First-principles data

- HfZrVTe<sub>2</sub>Se<sub>4</sub> (space group P1, no. 1): r2SCAN+D3(BJ)-ATM (remark: doubtful: it includes the strain energy of another functional's geometry) energy relative to the composition-weighted average of HfZrVTe<sub>6</sub> and HfZrVSe<sub>6</sub> in their R3 forms 7.223 meV/atom